With transition-state theory on r2SCAN+rVV10, we obtain for the reaction In-O + H2 → In-H + H-O of one molecule with one In-O bond in InGaZnO4 in the amorphous state (at one 2.09 Å bond picked for a low transition state, with the attacked In bonded to 5 O, and the leaving O to 1 Zn and 2 In at angles of 93° and 132° to the bond) (remark: not checked against measurements; a learned potential made the glass; other bonds change too; may be several orders of magnitude too high; the search is unsure in glasses with a metal; reducing the cations instead may be far more favourable; includes a lasting rearrangement of the glass; no tunnelling or back reaction) a log10 of the rate per bond in s⁻¹ (in equilibrium with the gas at 1 bar, 25 °C) of -3.4.
Calculations on the reaction Si-O + NH3 → Si-NH2 + H-O of one molecule with one Si-O bond in Zn2SiO4 in the amorphous state (at one 1.63 Å bond picked as typical, with the attacked Si bonded to 4 O, and the leaving O to 1 Si and 2 Zn at angles of 124° and 129° to the bond) with transition-state theory on r2SCAN+rVV10 (remark: not checked against measurements; a learned potential made the glass; other bonds change too; may be several orders of magnitude too high; the search is unsure in glasses with a metal; the attacked bond doesn't fully break; counted from a lower form of the glass; no tunnelling or back reaction) yield a log10 of the rate per bond in s⁻¹ (in equilibrium with the gas at 1 bar, 25 °C) of -27.4.